First-principles data

| crystal | system | functional | remark | (+/0) thermodynamic transition level above the valence band edge [eV] | (+/0) thermodynamic transition level below the conduction band edge [eV] | (0/-) thermodynamic transition level above the valence band edge [eV] | (0/-) thermodynamic transition level below the conduction band edge [eV] |
|---|---|---|---|---|---|---|---|
| zinc-blende GeSi | rhodium on the silicon site | r2SCAN with HSE06 band edges | less sure for a partly filled d or f shell | 0.43 | 0.66 | 0.88 | 0.21 |